crystal & symmetry & system & functional & remark & result \\
\hline
Ga4Al3P2As5 & Imm2 & - & PBEsol & - & hole mass (harmonic mean over directions) 0.182 m_e \\
MnPd₅Si & P4/mmm & - & PBEsol & - & elastic constant C13 143.2 GPa; elastic constant C33 258.0 GPa; elastic constant C44 77.01 GPa; largest spin moment on one atom 3.776 μB; magnetocrystalline anisotropy (positive for an easy axis) -0.038 meV/atom; magnetocrystalline anisotropy per volume (positive for an easy axis) -0.414 MJ/m³ \\
CaSb₂O₄ & I4/mmm & - & HSE06 & - & computed band gap 2.2 eV \\
Y₆Ag₄AlGa & C2/m & under biaxial strain of +0.8% in the (010) plane & r2SCAN & - & lattice constant a 15.48 Å; lattice constant b 5.081 Å; lattice constant c 8.922 Å; density 6.142 g/cm³; mean distance to the nearest neighbour 3.098 Å; shortest distance from Y to its first shell of neighbours 3.068 Å \\
Mg₂Pt₂ZnIn & P-4m2 & under 4 GPa pressure & r2SCAN & - & change in volume -3.903 % \\
Sn₃GeC₁₀ & R3m & - & SCAN+rVV10 & - & volume 11 Å³ per atom \\
Sr₃MgFe₂O₉ & P-3m1 & - & PBEsol & doubtful & electron effective mass 2.49 electron masses \\
Mg₂VO₃ & Immm & +1% axial strain in the [010] direction & PBEsol+DMFT & - & largest lasting moment of a d shell in the paramagnet 2.908 μB; largest instantaneous moment of a d shell 2.983 μB \\
CdSc₄P₄Se & R3m & - & r2SCAN & - & formation energy -1.1 eV per atom \\
AgCu₂O₄ & Imma & under biaxial strain of -1% in the (010) plane & r2SCAN & - & lattice constant b 10.17 Å; lattice constant c 5.798 Å; density 5.679 g/cm³; mean distance to the nearest neighbour 1.879 Å; shortest distance from Cu to its first shell of neighbours 1.853 Å; longest distance from Cu to its first shell of neighbours 1.859 Å \\
C6H5I2N & P212121 & +2% biaxial strain in the (010) plane, other dimensions held & r²SCAN+D3(BJ) & - & electron effective mass 1.76 electron masses \\
Sn2Ge2SeSTe2 & Pm & at 1 GPa & HSE06 & - & computed band gap 0.5 eV \\
LaYScAlO₆ & R3 & - & LDA & doubtful: it includes the strain energy of another functional's geometry & formation energy -3.8 eV per atom \\
BaCu₂O₃ & Cmmm & - & HSE06 & doubtful: it includes the strain energy of another functional's geometry & formation energy -1.3 eV per atom \\
Sc2Ni2Se7 & Fd-3m & - & PBEsol & - & volume 20 Å³ per atom \\
C₂H₄N₂O₂ & P2₁/c & - & LDA & - & hole mass (harmonic mean over directions) 2.594 m_e \\